crystal; symmetry; case; theory; result; measured
21H-CSi; -; -; r2SCAN; calculated smallest valence-to-conduction band gap at the same k-point 3.129 eV; CSi (3C, F-43m): smallest direct gap = 5.8 eV (X5v-X1c critical point transition, assigned with band calculation, reflectivity)
MgCdSeTe; R3m; +2% biaxial strain in the (10-10) plane; evGW0@PBEsol; calculated smallest valence-to-conduction band gap at the same k-point 1.699 eV; -
orthorhombic Cd2Mg3S3Se2; Imm2; -1.6% (010) biaxial strain; HSE06; calculated smallest valence-to-conduction band gap at the same k-point 2.775 eV; -
thortveitite-type O7V2Zn2; -; -; LAK; calculated smallest valence-to-conduction band gap at the same k-point 2.660 eV; -
Mg2SnSiAs4; I-4; +2% biaxial strain in the (100) plane, other dimensions held; HSE06; "calculated smallest valence-to-conduction band gap at the same k-point 1.670 eV; median optical transition energy 4.582 eV; ΔE vs. the undeformed cell 7.969 meV per atom; mean in-plane stress σ∥ (positive = tensile) 2.435 GPa"; -
monoclinic C8H6N2S6; P2_1/c; at 2 GPa; HSE06+D3; calculated smallest valence-to-conduction band gap at the same k-point 1.188 eV; -
monoclinic CaPbSnSrTe4; P2/m; +3% strain along [010], no Poisson relaxation; GLLB-SC; calculated smallest valence-to-conduction band gap at the same k-point 2.145 eV; -
trigonal strontium cadmium hydride Sr2CdH6; P-3m1; -; M06-SX; "calculated smallest valence-to-conduction band gap at the same k-point 2.994 eV; directionally averaged hole effective mass (harmonic mean) 0.422 m₀"; -
C2H6Cd; P21/c; +4.5% shear strain between [010] and [100]; HSE06+D3; "calculated smallest valence-to-conduction band gap at the same k-point 4.959 eV; ΔE vs. the undeformed cell 0.277 meV per atom; shear component of the stress tensor 0.167 GPa"; -
CO2; Pbcn; -2.25% biaxial strain in the (100) plane, other dimensions held; HSE06+D3; calculated smallest valence-to-conduction band gap at the same k-point 8.387 eV; -
triclinic C14H16Ag2N6O8; P-1; at 4 GPa; HSE06+D3(BJ); calculated smallest valence-to-conduction band gap at the same k-point 4.060 eV; -
In4Ga2Te3Se3; P3m1; at 8 GPa; MN12-SX; calculated smallest valence-to-conduction band gap at the same k-point 1.129 eV; -
triclinic C4H6N4O3S2; P-1; -; HSE06+D3(BJ); calculated smallest valence-to-conduction band gap at the same k-point 4.580 eV; -
C4H5F3O3; P-1; at 3 GPa; TPSSh; calculated smallest valence-to-conduction band gap at the same k-point 6.235 eV; -
alpha-tetrathiafulvalene (C6H4S4); P21/c; at 1.5 GPa; HSE06+D3(BJ); "calculated smallest valence-to-conduction band gap at the same k-point 1.980 eV; directionally averaged hole effective mass (harmonic mean) 1.711 m₀"; -
tetragonal Ag2BaF2SrTe2; P4mm; -; PBEsol; calculated smallest valence-to-conduction band gap at the same k-point 1.380 eV; -